Calculated properties

With RPBE, we obtain for zinc diffusion along the CSL heterointerface of Cu(111) and Ta-terminated TaN(0001) in the WC structure (4:3 heterointerface supercell, azimuthal angle 30°, misfit strain of -0.6% and -0.6% accommodated in TaN) (remark: the same calculation in r2SCAN missed its lab check; an idealized interface) a substitutional zinc energy relative to the most stable zinc state there of 0.00 eV and a substitutional zinc–copper vacancy pair energy relative to the most stable zinc state there of 0.49 eV.